compound; case; theory; remark; NQCC C_Q for ¹⁷O [MHz]; asymmetry ηQ of the quadrupole coupling tensor
InGaZnO4 in a low-density amorphous state at 4.75 g/cm³; "O atom (neighbours Ga at 1.87 Å (which has 4 O), In at 2.11 Å (4 O), In at 2.12 Å (5 O); 3.29 Å from the defect) at an O vacancy (charge 0; the missing O was bonded to 3 In and 1 Ga; nearest metals In at 1.6 Å, In at 2.2 Å, In at 2.5 Å, Ga at 2.6 Å and Zn at 3.4 Å)"; LAK on r2SCAN geometries; "such values missed their lab check; a learned potential made the glass"; 4.83; 0.70